We ran optB88-vdW on CdP2Rb4 (R-3m) and found that its calculated energy gap is 0.61 eV.
We ran PET-OMat-S (machine-learned potential) on CSnYZr (P-3m1) and found that its softest optical mode frequency at q = 0 (negative if unstable) is 53.22 cm⁻¹.